crystal  symmetry  theory  distance to the convex hull [meV per atom]  cohesive energy per atom [eV atom⁻¹]  theoretical density [g/cc]  E_form (SOC) [eV atom⁻¹]
Sc3NpS6  No. 11  DFT (r2SCAN)  15  5.60  4.53  -2.163